{"formula": "baddeleyite (ZrO2)", "case": "C_i, charge -1, spin 1/2, about C1 symmetry, nucleus: Zr with 7 O at 2.13 to 2.33 Å and 1 C at 2.19 Å, 2.19 Å from the atom with the most spin", "xc": "PBEsol on HSE06 geometries", "remark": "this charge is never the stable one", "quadrupole interaction constant eQV_zz/h for zirconium-91 [MHz]": -21.1, "Voronoi atomic spin population ρ [electrons]": 0.034}